Crystal	Symmetry	Theory	Result
ZnSnSbP	#9	Boltzmann equation in r2SCAN+rVV10	wave-like tunneling fraction of the lattice thermal conductivity at 300 K from the Boltzmann transport equation with r2SCAN 0.00 %; ratio of largest to smallest principal lattice thermal conductivity at 300 K from the phonon Boltzmann equation at the r²SCAN level 1.04; lattice contribution to the thermal conductivity along the least conducting axis at 300 K, calculated by solving the BTE with the r²SCAN functional 13.20 W/(m·K); mean relative spectral width of the phonon modes at 300 K from Boltzmann transport theory at the r²SCAN level 0.50 %; r²SCAN+rVV10 κ$_l$,avg at T = 300 K 13.4 W/(m·K)
Ba3P14	P21/c	Boltzmann equation in r2SCAN	wave-like tunneling fraction of the lattice thermal conductivity at 300 K from the Boltzmann transport equation with r2SCAN 18.19 %; ratio of largest to smallest principal lattice thermal conductivity at 300 K from the phonon Boltzmann equation at the r²SCAN level 1.43; lattice contribution to the thermal conductivity along the least conducting axis at 300 K, calculated by solving the BTE with the r²SCAN functional 0.60 W/(m·K); mean relative spectral width of the phonon modes at 300 K from Boltzmann transport theory at the r²SCAN level 2.65 %; r2SCAN BTE lattice thermal conductivity at 300 K, averaged over x, y and z 0.71 W/(m·K)
LiAlS2	Pna21	Boltzmann equation in r2SCAN	wave-like tunneling fraction of the lattice thermal conductivity at 300 K from the Boltzmann transport equation with r2SCAN 1.00 %; ratio of largest to smallest principal lattice thermal conductivity at 300 K from the phonon Boltzmann equation at the r²SCAN level 1.18; lattice contribution to the thermal conductivity along the least conducting axis at 300 K, calculated by solving the BTE with the r²SCAN functional 15.63 W/(m·K); mean relative spectral width of the phonon modes at 300 K from Boltzmann transport theory at the r²SCAN level 0.90 %; Tr(κ$_L$)/3 (r2SCAN, T = 300 K) 16.89 W/(m·K)
Cu$_2$ZnSiTe$_2$Se$_2$	#5	Boltzmann equation in r2SCAN	wave-like tunneling fraction of the lattice thermal conductivity at 300 K from the Boltzmann transport equation with r2SCAN 1.43 %; ratio of largest to smallest principal lattice thermal conductivity at 300 K from the phonon Boltzmann equation at the r²SCAN level 1.17; lattice contribution to the thermal conductivity along the least conducting axis at 300 K, calculated by solving the BTE with the r²SCAN functional 5.19 W/(m·K); mean relative spectral width of the phonon modes at 300 K from Boltzmann transport theory at the r²SCAN level 1.67 %; Tr(κ$_L$)/3 (r2SCAN, T = 300 K) 5.75 W/(m·K)
CdAlSbTe	#160	Boltzmann equation in r2SCAN	wave-like tunneling fraction of the lattice thermal conductivity at 300 K from the Boltzmann transport equation with r2SCAN 0.00 %; ratio of largest to smallest principal lattice thermal conductivity at 300 K from the phonon Boltzmann equation at the r²SCAN level 1.40; lattice contribution to the thermal conductivity along the least conducting axis at 300 K, calculated by solving the BTE with the r²SCAN functional 7.00 W/(m·K); mean fractional phonon linewidth ⟨Γ/ω⟩ at T = 300 K from r²SCAN 0.9 %; r2SCAN BTE lattice thermal conductivity at 300 K, averaged over x, y and z 8.86 W/(m·K)
ordered MgSnAs$_{1.5}$P$_{0.5}$	#5	Boltzmann equation in r2SCAN+rVV10	wave-like tunneling fraction of the lattice thermal conductivity at 300 K from the Boltzmann transport equation with r2SCAN 0.54 %; ratio of largest to smallest principal lattice thermal conductivity at 300 K from the phonon Boltzmann equation at the r²SCAN level 1.18; lattice contribution to the thermal conductivity along the least conducting axis at 300 K, calculated by solving the BTE with the r²SCAN functional 11.23 W/(m·K); mean relative spectral width of the phonon modes at 300 K from Boltzmann transport theory at the r²SCAN level 0.88 %; r²SCAN+rVV10 κ$_l$,avg at T = 300 K 12.0 W/(m·K)
Sr$_3$Al$_2$As$_4$	#15	Boltzmann equation in r2SCAN	wave-like tunneling fraction of the lattice thermal conductivity at 300 K from the Boltzmann transport equation with r2SCAN 10.00 %; ratio of largest to smallest principal lattice thermal conductivity at 300 K from the phonon Boltzmann equation at the r²SCAN level 1.31; lattice contribution to the thermal conductivity along the least conducting axis at 300 K, calculated by solving the BTE with the r²SCAN functional 1.48 W/(m·K); mean fractional phonon linewidth ⟨Γ/ω⟩ at T = 300 K from r²SCAN 1.4 %; r2SCAN BTE lattice thermal conductivity at 300 K, averaged over x, y and z 1.78 W/(m·K)
brownmillerite Sr$_2$In$_2$O$_5$	#46	Boltzmann equation in r2SCAN	wave-like tunneling fraction of the lattice thermal conductivity at 300 K from the Boltzmann transport equation with r2SCAN 18.57 %; lattice thermal conductivity anisotropy κ$_{max}$/κ$_{min}$ at 300 K (r2SCAN) 1.1; lattice thermal conductivity along the least conductive direction at 300 K (r2SCAN) 2.37 W/(m·K); mean fractional phonon linewidth ⟨Γ/ω⟩ at T = 300 K from r²SCAN 4.1 %; r2SCAN BTE lattice thermal conductivity at 300 K, averaged over x, y and z 2.49 W/(m·K)
LiAlTe2	I-42d	Boltzmann equation in r2SCAN	wave-like tunneling fraction of the lattice thermal conductivity at 300 K from the Boltzmann transport equation with r2SCAN 1.00 %; ratio of largest to smallest principal lattice thermal conductivity at 300 K from the phonon Boltzmann equation at the r²SCAN level 1.35; lattice contribution to the thermal conductivity along the least conducting axis at 300 K, calculated by solving the BTE with the r²SCAN functional 6.38 W/(m·K); mean relative spectral width of the phonon modes at 300 K from Boltzmann transport theory at the r²SCAN level 1.10 %; Tr(κ$_L$)/3 (r2SCAN, T = 300 K) 7.1 W/(m·K)
LaRhTeO$_6$	#163	Boltzmann equation in r2SCAN	wave-like tunneling fraction of the lattice thermal conductivity at 300 K from the Boltzmann transport equation with r2SCAN 4.12 %; ratio of largest to smallest principal lattice thermal conductivity at 300 K from the phonon Boltzmann equation at the r²SCAN level 1.44; lattice contribution to the thermal conductivity along the least conducting axis at 300 K, calculated by solving the BTE with the r²SCAN functional 6.14 W/(m·K); mean relative spectral width of the phonon modes at 300 K from Boltzmann transport theory at the r²SCAN level 0.91 %; Tr(κ$_L$)/3 (r2SCAN, T = 300 K) 7.96 W/(m·K)
Zn3BeS4	R3m	Boltzmann equation in r2SCAN+rVV10	wave-like tunneling fraction of the lattice thermal conductivity at 300 K from the Boltzmann transport equation with r2SCAN 1.70 %; ratio of largest to smallest principal lattice thermal conductivity at 300 K from the phonon Boltzmann equation at the r²SCAN level 1.18; lattice contribution to the thermal conductivity along the least conducting axis at 300 K, calculated by solving the BTE with the r²SCAN functional 18.02 W/(m·K); mean relative spectral width of the phonon modes at 300 K from Boltzmann transport theory at the r²SCAN level 0.99 %; r2SCAN BTE lattice thermal conductivity at 300 K, averaged over x, y and z 20.17 W/(m·K)
SrMg$_3$GeN$_4$	#8	Boltzmann equation in r2SCAN	wave-like tunneling fraction of the lattice thermal conductivity at 300 K from the Boltzmann transport equation with r2SCAN 2.00 %; ratio of largest to smallest principal lattice thermal conductivity at 300 K from the phonon Boltzmann equation at the r²SCAN level 2.22; lattice thermal conductivity along the least conductive direction at 300 K (r2SCAN) 5.84 W/(m·K); mean relative spectral width of the phonon modes at 300 K from Boltzmann transport theory at the r²SCAN level 1.20 %; r2SCAN BTE lattice thermal conductivity at 300 K, averaged over x, y and z 8.75 W/(m·K)
BeSnP$_2$	#122	Boltzmann equation in r2SCAN+rVV10	wave-like tunneling fraction of the lattice thermal conductivity at 300 K from the Boltzmann transport equation with r2SCAN 0.00 %; ratio of largest to smallest principal lattice thermal conductivity at 300 K from the phonon Boltzmann equation at the r²SCAN level 1.12; lattice contribution to the thermal conductivity along the least conducting axis at 300 K, calculated by solving the BTE with the r²SCAN functional 32.57 W/(m·K); mean relative spectral width of the phonon modes at 300 K from Boltzmann transport theory at the r²SCAN level 0.30 %; r²SCAN+rVV10 κ$_l$,avg at T = 300 K 35.1 W/(m·K)
SrZn$_2$O$_3$	#71	Boltzmann equation in r2SCAN	wave-like tunneling fraction of the lattice thermal conductivity at 300 K from the Boltzmann transport equation with r2SCAN 9.79 %; lattice thermal conductivity anisotropy κ$_{max}$/κ$_{min}$ at 300 K (r2SCAN) 1.21; lattice thermal conductivity along the least conductive direction at 300 K (r2SCAN) 4.09 W/(m·K); mean fractional phonon linewidth ⟨Γ/ω⟩ at T = 300 K from r²SCAN 5.0 %; r2SCAN BTE lattice thermal conductivity at 300 K, averaged over x, y and z 4.52 W/(m·K)
Ga$_2$BiAs	#122	Boltzmann equation in r2SCAN+rVV10	wave-like tunneling fraction of the lattice thermal conductivity at 300 K from the Boltzmann transport equation with r2SCAN 0.96 %; mean relative spectral width of the phonon modes at 300 K from Boltzmann transport theory at the r²SCAN level 0.92 %
Ag$_4$W$_5$O$_{17}$	#2	Boltzmann equation in r2SCAN	wave-like tunneling fraction of the lattice thermal conductivity at 300 K from the Boltzmann transport equation with r2SCAN 49.90 %; mean fractional phonon linewidth ⟨Γ/ω⟩ at T = 300 K from r²SCAN 4.8 %
FeB$_2$	#62	Boltzmann equation in r2SCAN	wave-like tunneling fraction of the lattice thermal conductivity at 300 K from the Boltzmann transport equation with r2SCAN 0.40 %; ratio of largest to smallest principal lattice thermal conductivity at 300 K from the phonon Boltzmann equation at the r²SCAN level 1.13; lattice contribution to the thermal conductivity along the least conducting axis at 300 K, calculated by solving the BTE with the r²SCAN functional 50.58 W/(m·K); mean relative spectral width of the phonon modes at 300 K from Boltzmann transport theory at the r²SCAN level 0.41 %; Tr(κ$_L$)/3 (r2SCAN, T = 300 K) 53.07 W/(m·K)
pyrochlore Lu$_2$Ge$_2$O$_7$	#227	Boltzmann equation in r2SCAN	wave-like tunneling fraction of the lattice thermal conductivity at 300 K from the Boltzmann transport equation with r2SCAN 14.40 %; ratio of largest to smallest principal lattice thermal conductivity at 300 K from the phonon Boltzmann equation at the r²SCAN level 1.00; lattice contribution to the thermal conductivity along the least conducting axis at 300 K, calculated by solving the BTE with the r²SCAN functional 4.42 W/(m·K); mean relative spectral width of the phonon modes at 300 K from Boltzmann transport theory at the r²SCAN level 2.81 %; Tr(κ$_L$)/3 (r2SCAN, T = 300 K) 4.42 W/(m·K)
AgCuInGaTe$_4$	#82	Boltzmann equation in r2SCAN	wave-like tunneling fraction of the lattice thermal conductivity at 300 K from the Boltzmann transport equation with r2SCAN 2.00 %; lattice thermal conductivity anisotropy κ$_{max}$/κ$_{min}$ at 300 K (r2SCAN) 1.07; lattice thermal conductivity along the least conductive direction at 300 K (r2SCAN) 3.47 W/(m·K); mean fractional phonon linewidth ⟨Γ/ω⟩ at T = 300 K from r²SCAN 2.1 %; r2SCAN BTE lattice thermal conductivity at 300 K, averaged over x, y and z 3.64 W/(m·K)
ThPtSn	#216	Boltzmann equation in r2SCAN	wave-like tunneling fraction of the lattice thermal conductivity at 300 K from the Boltzmann transport equation with r2SCAN 2.25 %; ratio of largest to smallest principal lattice thermal conductivity at 300 K from the phonon Boltzmann equation at the r²SCAN level 1.00; lattice contribution to the thermal conductivity along the least conducting axis at 300 K, calculated by solving the BTE with the r²SCAN functional 4.09 W/(m·K); mean relative spectral width of the phonon modes at 300 K from Boltzmann transport theory at the r²SCAN level 1.25 %; r2SCAN BTE lattice thermal conductivity at 300 K, averaged over x, y and z 4.09 W/(m·K)
YV$_3$O$_9$	#11	Boltzmann equation in r2SCAN	wave-like tunneling fraction of the lattice thermal conductivity at 300 K from the Boltzmann transport equation with r2SCAN 25.70 %; lattice thermal conductivity anisotropy κ$_{max}$/κ$_{min}$ at 300 K (r2SCAN) 2; lattice thermal conductivity along the least conductive direction at 300 K (r2SCAN) 1.44 W/(m·K); mean fractional phonon linewidth ⟨Γ/ω⟩ at T = 300 K from r²SCAN 3.5 %; r2SCAN BTE lattice thermal conductivity at 300 K, averaged over x, y and z 2.15 W/(m·K)
ordered AgAlSe$_{0.5}$S$_{1.5}$	#5	Boltzmann equation in r2SCAN	wave-like tunneling fraction of the lattice thermal conductivity at 300 K from the Boltzmann transport equation with r2SCAN 17.38 %; ratio of largest to smallest principal lattice thermal conductivity at 300 K from the phonon Boltzmann equation at the r²SCAN level 1.18; lattice contribution to the thermal conductivity along the least conducting axis at 300 K, calculated by solving the BTE with the r²SCAN functional 0.82 W/(m·K); mean fractional phonon linewidth ⟨Γ/ω⟩ at T = 300 K from r²SCAN 4.4 %; Tr(κ$_L$)/3 (r2SCAN, T = 300 K) 0.878 W/(m·K)
Cd2ZnTe3	Cc	Boltzmann equation in r2SCAN+rVV10	wave-like tunneling fraction of the lattice thermal conductivity at 300 K from the Boltzmann transport equation with r2SCAN 3.00 %; ratio of largest to smallest principal lattice thermal conductivity at 300 K from the phonon Boltzmann equation at the r²SCAN level 1.12; lattice contribution to the thermal conductivity along the least conducting axis at 300 K, calculated by solving the BTE with the r²SCAN functional 3.79 W/(m·K); mean relative spectral width of the phonon modes at 300 K from Boltzmann transport theory at the r²SCAN level 1.90 %; r²SCAN+rVV10 κ$_l$,avg at T = 300 K 3.95 W/(m·K)
ordered Sr$_{0.75}$Ca$_{0.25}$O	#44	Boltzmann equation in r2SCAN	wave-like tunneling fraction of the lattice thermal conductivity at 300 K from the Boltzmann transport equation with r2SCAN 2.00 %; ratio of largest to smallest principal lattice thermal conductivity at 300 K from the phonon Boltzmann equation at the r²SCAN level 1.85; lattice contribution to the thermal conductivity along the least conducting axis at 300 K, calculated by solving the BTE with the r²SCAN functional 9.95 W/(m·K); mean fractional phonon linewidth ⟨Γ/ω⟩ at T = 300 K from r²SCAN 2.3 %; r2SCAN BTE lattice thermal conductivity at 300 K, averaged over x, y and z 12.97 W/(m·K)